| Formula | Case | Theory | Remark | Result |
|---|---|---|---|---|
| free-standing monolayer 1H-MoS2 at 2% biaxial tension with two S vacancies, one in each face and as close as possible, plus one adsorbed Ta atom | transition state for permeation through the layer | r2SCAN+rVV10 | - | distance from the sheet's mid-plane 0.55 Å; Bader charge of Ta 0.86 e; Hirshfeld moment of Ta 0.29 μB; net spin moment 1 μB; shortest Ta-Mo distance 2.47 Å; shortest Ta-S distance 2.57 Å |
| single Br atom on free-standing 1L h-BN with a four-atom vacancy of one N plus its three first neighbours | sitting at the deepest site available to it | r2SCAN+rVV10 | bonds of the sheet break open | distance from the sheet's mid-plane 0.01 Å; Bader charge of Br 0.84 e; magnetic moment in the PAW sphere of Br 0.01 μB; shortest distance from the guest Br to the sheet's N 1.85 Å; largest displacement of an atom of the sheet 0.60 Å; net spin moment 1 μB |
| one H atom on free-standing graphene with a divacancy rebuilt as three pentagons and three heptagons | at the transition state for passing through | r2SCAN+rVV10 | bonds of the sheet break open | distance from the sheet's mid-plane 0.00 Å; Bader charge of H -0.07 e; magnetic moment in the PAW sphere of H 0.00 μB; shortest distance from the guest H to the sheet's C 1.16 Å; largest displacement of an atom of the sheet 0.41 Å; deformation energy of the sheet 2.20 eV |
| one Cd atom on suspended single-layer 1T-HfS2 with a closest-spaced pair of V_S, one per face | transition state for permeation through the layer | r2SCAN+rVV10 | - | distance from the sheet's mid-plane 0.06 Å; Bader charge of Cd -0.15 e; Hirshfeld moment of Cd 0.00 μB; net spin moment 0.0 μB; shortest Cd-S distance 2.63 Å; shortest Cd-Hf distance 2.63 Å |
| one vanadium atom on free-standing monolayer 1H-MoSe2 with one molybdenum vacancy | at the minimum-energy position | r2SCAN+rVV10 | - | distance from the sheet's mid-plane 0.00 Å; Bader charge of V 1.33 e; Hirshfeld moment of V 0.40 μB; net spin moment 1 μB; shortest V-Se distance 2.46 Å; shortest V-Mo distance 3.26 Å |